First-principles data

gaseous Zn(iBu), name: isobutylzinc by G0W0@ωB97X-D3(BJ)//ωB97X-D3(BJ) (remark: not checked against measurements) => negative of the energy of occupied level 1 relative to vacuum, counted from the highest, degenerate levels grouped 7.0 eV, negative of the energy of occupied level 2 relative to vacuum, counted from the highest, degenerate levels grouped 9.5 eV, negative of the energy of occupied level 3 relative to vacuum, counted from the highest, degenerate levels grouped 10.5 eV, negative of the energy of occupied level 4 relative to vacuum, counted from the highest, degenerate levels grouped 11.8 eV, negative of the energy of occupied level 5 relative to vacuum, counted from the highest, degenerate levels grouped 12.3 eV, negative of the energy of occupied level 6 relative to vacuum, counted from the highest, degenerate levels grouped 13.0 eV
gaseous Sb(vinyl), name: vinylantimony by G0W0@ωB97X-D3(BJ)//ωB97X-D3(BJ) (remark: not checked against measurements) => negative of the energy of occupied level 1 relative to vacuum, counted from the highest, degenerate levels grouped 8.0 eV, negative of the energy of occupied level 2 relative to vacuum, counted from the highest, degenerate levels grouped 8.4 eV, negative of the energy of occupied level 3 relative to vacuum, counted from the highest, degenerate levels grouped 10.1 eV, negative of the energy of occupied level 4 relative to vacuum, counted from the highest, degenerate levels grouped 10.5 eV, negative of the energy of occupied level 5 relative to vacuum, counted from the highest, degenerate levels grouped 10.9 eV, negative of the energy of occupied level 6 relative to vacuum, counted from the highest, degenerate levels grouped 13.8 eV
gaseous (COF)2, name: oxalyl fluoride by G0W0@ωB97X-D3(BJ)//ωB97X-D3(BJ) => negative of the energy of occupied level 1 relative to vacuum, counted from the highest, degenerate levels grouped 12.7 eV, negative of the energy of occupied level 2 relative to vacuum, counted from the highest, degenerate levels grouped 14.5 eV, negative of the energy of occupied level 3 relative to vacuum, counted from the highest, degenerate levels grouped 15.0 eV, negative of the energy of occupied level 4 relative to vacuum, counted from the highest, degenerate levels grouped 15.3 eV, negative of the energy of occupied level 5 relative to vacuum, counted from the highest, degenerate levels grouped 15.8 eV, negative of the energy of occupied level 6 relative to vacuum, counted from the highest, degenerate levels grouped 17.3 eV
gaseous BMeCl, name: chloro(methyl)boron by G0W0@ωB97X-D3(BJ)//ωB97X-D3(BJ) (remark: not checked against measurements) => negative of the energy of occupied level 1 relative to vacuum, counted from the highest, degenerate levels grouped 8.3 eV, negative of the energy of occupied level 2 relative to vacuum, counted from the highest, degenerate levels grouped 12.2 eV, negative of the energy of occupied level 3 relative to vacuum, counted from the highest, degenerate levels grouped 12.6 eV, negative of the energy of occupied level 4 relative to vacuum, counted from the highest, degenerate levels grouped 12.8 eV, negative of the energy of occupied level 5 relative to vacuum, counted from the highest, degenerate levels grouped 13.6 eV, negative of the energy of occupied level 6 relative to vacuum, counted from the highest, degenerate levels grouped 13.9 eV
gaseous AcOEt, name: ethyl acetate by G0W0@ωB97X-D3(BJ)//ωB97X-D3(BJ) => negative of the energy of occupied level 1 relative to vacuum, counted from the highest, degenerate levels grouped 10.6 eV, negative of the energy of occupied level 2 relative to vacuum, counted from the highest, degenerate levels grouped 11.3 eV, negative of the energy of occupied level 3 relative to vacuum, counted from the highest, degenerate levels grouped 12.8 eV, negative of the energy of occupied level 4 relative to vacuum, counted from the highest, degenerate levels grouped 13.0 eV, negative of the energy of occupied level 5 relative to vacuum, counted from the highest, degenerate levels grouped 13.8 eV, negative of the energy of occupied level 6 relative to vacuum, counted from the highest, degenerate levels grouped 14.0 eV
gaseous TiI, name: titanium monoiodide by G0W0@ωB97X-D3(BJ)//ωB97X-D3(BJ) (remark: not checked against measurements) => negative of the energy of occupied level 1 relative to vacuum, counted from the highest, degenerate levels grouped 7.0 eV, negative of the energy of occupied level 2 relative to vacuum, counted from the highest, degenerate levels grouped 7.9 eV, negative of the energy of occupied level 3 relative to vacuum, counted from the highest, degenerate levels grouped 9.2 eV, negative of the energy of occupied level 4 relative to vacuum, counted from the highest, degenerate levels grouped 9.4 eV, negative of the energy of occupied level 5 relative to vacuum, counted from the highest, degenerate levels grouped 10.1 eV, negative of the energy of occupied level 6 relative to vacuum, counted from the highest, degenerate levels grouped 19.7 eV
gaseous SiHCl, name: chlorosilylene by G0W0@ωB97X-D3(BJ)//ωB97X-D3(BJ) => negative of the energy of occupied level 1 relative to vacuum, counted from the highest, degenerate levels grouped 9.6 eV, negative of the energy of occupied level 2 relative to vacuum, counted from the highest, degenerate levels grouped 12.5 eV, negative of the energy of occupied level 3 relative to vacuum, counted from the highest, degenerate levels grouped 13.6 eV, negative of the energy of occupied level 4 relative to vacuum, counted from the highest, degenerate levels grouped 17.2 eV
gaseous V(NMe2)2, name: bis(dimethylamido)vanadium by G0W0@ωB97X-D3(BJ)//ωB97X-D3(BJ) (remark: not checked against measurements) => negative of the energy of occupied level 1 relative to vacuum, counted from the highest, degenerate levels grouped 6.7 eV, negative of the energy of occupied level 2 relative to vacuum, counted from the highest, degenerate levels grouped 7.1 eV, negative of the energy of occupied level 3 relative to vacuum, counted from the highest, degenerate levels grouped 7.1 eV, negative of the energy of occupied level 4 relative to vacuum, counted from the highest, degenerate levels grouped 7.8 eV, negative of the energy of occupied level 5 relative to vacuum, counted from the highest, degenerate levels grouped 7.9 eV, negative of the energy of occupied level 6 relative to vacuum, counted from the highest, degenerate levels grouped 8.2 eV
gaseous Cu(OH)(iPr-amd), name: (N,N'-diisopropylacetamidinato)(hydroxo)copper by G0W0@ωB97X-D3(BJ)//ωB97X-D3(BJ) (remark: not checked against measurements) => negative of the energy of occupied level 1 relative to vacuum, counted from the highest, degenerate levels grouped 7.8 eV, negative of the energy of occupied level 2 relative to vacuum, counted from the highest, degenerate levels grouped 9.1 eV, negative of the energy of occupied level 3 relative to vacuum, counted from the highest, degenerate levels grouped 9.7 eV, negative of the energy of occupied level 4 relative to vacuum, counted from the highest, degenerate levels grouped 9.9 eV, negative of the energy of occupied level 5 relative to vacuum, counted from the highest, degenerate levels grouped 10.0 eV, negative of the energy of occupied level 6 relative to vacuum, counted from the highest, degenerate levels grouped 10.4 eV
gaseous WO2(NEtMe)2, name: bis(ethylmethylamido)dioxotungsten by G0W0@ωB97X-D3(BJ)//ωB97X-D3(BJ) (remark: not checked against measurements) => negative of the energy of occupied level 1 relative to vacuum, counted from the highest, degenerate levels grouped 8.5 eV, negative of the energy of occupied level 2 relative to vacuum, counted from the highest, degenerate levels grouped 9.7 eV, negative of the energy of occupied level 3 relative to vacuum, counted from the highest, degenerate levels grouped 10.4 eV, negative of the energy of occupied level 4 relative to vacuum, counted from the highest, degenerate levels grouped 10.8 eV, negative of the energy of occupied level 5 relative to vacuum, counted from the highest, degenerate levels grouped 11.9 eV, negative of the energy of occupied level 6 relative to vacuum, counted from the highest, degenerate levels grouped 12.2 eV
gaseous SiMe3(nBu), name: butyltrimethylsilane by G0W0@ωB97X-D3(BJ)//ωB97X-D3(BJ) => negative of the energy of occupied level 1 relative to vacuum, counted from the highest, degenerate levels grouped 10.1 eV, negative of the energy of occupied level 2 relative to vacuum, counted from the highest, degenerate levels grouped 10.8 eV, negative of the energy of occupied level 3 relative to vacuum, counted from the highest, degenerate levels grouped 11.8 eV, negative of the energy of occupied level 4 relative to vacuum, counted from the highest, degenerate levels grouped 12.0 eV, negative of the energy of occupied level 5 relative to vacuum, counted from the highest, degenerate levels grouped 12.5 eV, negative of the energy of occupied level 6 relative to vacuum, counted from the highest, degenerate levels grouped 12.6 eV
gaseous In(SiH3)3, name: tris(silyl)indium by G0W0@ωB97X-D3(BJ)//ωB97X-D3(BJ) => negative of the energy of occupied level 1 relative to vacuum, counted from the highest, degenerate levels grouped 9.0 eV
gaseous S(OH), name: hydroxosulfur by G0W0@ωB97X-D3(BJ)//ωB97X-D3(BJ) (remark: not checked against measurements) => negative of the energy of occupied level 1 relative to vacuum, counted from the highest, degenerate levels grouped 9.6 eV, negative of the energy of occupied level 2 relative to vacuum, counted from the highest, degenerate levels grouped 10.0 eV, negative of the energy of occupied level 3 relative to vacuum, counted from the highest, degenerate levels grouped 10.4 eV, negative of the energy of occupied level 4 relative to vacuum, counted from the highest, degenerate levels grouped 13.9 eV, negative of the energy of occupied level 5 relative to vacuum, counted from the highest, degenerate levels grouped 14.8 eV, negative of the energy of occupied level 6 relative to vacuum, counted from the highest, degenerate levels grouped 15.2 eV
gaseous Al(OAc)3, name: tris(acetato)aluminium by G0W0@ωB97X-D3(BJ)//ωB97X-D3(BJ) => negative of the energy of occupied level 1 relative to vacuum, counted from the highest, degenerate levels grouped 11.5 eV
gaseous MgCpBr, name: bromo(cyclopentadienyl)magnesium by G0W0@ωB97X-D3(BJ)//ωB97X-D3(BJ) => negative of the energy of occupied level 1 relative to vacuum, counted from the highest, degenerate levels grouped 9.3 eV
gaseous As(CF3), name: (trifluoromethyl)arsenic by G0W0@ωB97X-D3(BJ)//ωB97X-D3(BJ) (remark: not checked against measurements) => negative of the energy of occupied level 1 relative to vacuum, counted from the highest, degenerate levels grouped 10.2 eV, negative of the energy of occupied level 2 relative to vacuum, counted from the highest, degenerate levels grouped 11.6 eV, negative of the energy of occupied level 3 relative to vacuum, counted from the highest, degenerate levels grouped 12.2 eV, negative of the energy of occupied level 4 relative to vacuum, counted from the highest, degenerate levels grouped 15.3 eV, negative of the energy of occupied level 5 relative to vacuum, counted from the highest, degenerate levels grouped 15.9 eV, negative of the energy of occupied level 6 relative to vacuum, counted from the highest, degenerate levels grouped 16.7 eV